First-principles data

BaSr2Zr3O9 (barium strontium zirconium oxide) [P-3m1]; mBJ; hole effective mass (harmonic mean over directions): 1.512 m_e